monoclinic MgMnPt₄Ga₂ in #12 by r2SCAN -> formation energy -0.72 eV per atom
orthorhombic Ni₆PdPt₅ in #71 by r2SCAN -> formation energy -0.10 eV per atom
rhombohedral Nb₃W(PO₄)₆ in #146 by r²SCAN+U -> formation energy -2.63 eV per atom
monoclinic K₂Tl₂SnCl₆ in #12 by r²SCAN+rVV10 -> formation energy -1.57 eV per atom
cubic Ag₂ZnGa in #225 by r2SCAN -> formation energy 0.04 eV per atom
rhombohedral AgSb₃ in #166 by r²SCAN+rVV10 -> formation energy 0.11 eV per atom
Sc5Ga2Ge2 in Cmce by r2SCAN -> formation energy -0.78 eV per atom
monoclinic Cs₂Ca₃F₈ in #12 by r2SCAN -> formation energy -3.77 eV per atom
RbLiInF5 in C2/c by r2SCAN -> formation energy -2.98 eV per atom
monoclinic CsCdSbS₃ in #11 by r²SCAN+rVV10 -> formation energy -0.80 eV per atom
orthorhombic LaMg₃Pt₂ in #71 by r2SCAN -> formation energy -0.78 eV per atom
KLiMnI4 in I-4 by r²SCAN+U+rVV10 -> formation energy -1.18 eV per atom
orthorhombic Ca₂PuTe₃ in #71 by r²SCAN+rVV10 -> formation energy -1.74 eV per atom
orthorhombic AgAl in #59 by r2SCAN -> formation energy -0.04 eV per atom
cubic ScCoPdSn in #216 by r2SCAN -> formation energy -0.61 eV per atom
Cu8ZnGe2 in Immm by r2SCAN -> formation energy 0.03 eV per atom